Simulation summary

r2SCAN+rVV10 run on monoclinic Rb2Ag2NpSe4 [C2/m] finished: average net Bader charge per Rb atom = 0.80 e, average net Bader charge per Ag atom = 0.22 e, average net Bader charge per Np atom = 1.89 e, average net Bader charge per Se atom = -0.98 e
DFT-HSE06 run on monoclinic Li4AlRuO6 [C2] finished: calculated direct band gap = 2.91 eV
r2SCAN+rVV10 shifted to the HSE06 gap run on hexagonal Cs4K2BiAs [P-6m2] finished: n(E ⊥ c) at 589 nm = 0.83, refractive index along the c axis at 589 nm = 2.34
DFT-r2SCAN run on hexagonal Sr2Ag3In6 [P-62m] finished: C11 = 80.6 GPa, C12 = 42.6 GPa, C13 = 34.3 GPa, C33 = 70.7 GPa, C44 = 20.5 GPa
r2SCAN+rVV10 shifted to the HSE06 gap run on TlTbCdCl6 [P-31c] finished: n(E ⊥ c) at 589 nm = 1.85, refractive index along the c axis at 589 nm = 1.84
r2SCAN + spin-orbit coupling run on GaSiSe3 [C2/m] finished: energy separation of the spin-split valence bands = 0.00 meV, k-linear spin-splitting coefficient of the valence band = 0.00 eV Å, conduction-band spin splitting = 0.00 meV, spin-splitting parameter α of the conduction band = 0.00 eV Å
DFT-r2SCAN run on LaYAgGa [F-43m] finished: volume per atom = 25.6 Å^3/atom
r2SCAN+rVV10 run on monoclinic HgCd2In2Br6 [P2/m] finished: density of states at the Fermi energy = 0.033 per eV per atom